Simulation summary

Calculations on Ba3Nd2O6 [R-3, no. 148] with DFT-r2SCAN yield an E_f of -2.73 eV atom⁻¹.
With DFT-PBE, we obtain for La3V4O12 [Pmmm, no. 47] (spin-restricted) an E_f of -2.84 eV atom⁻¹.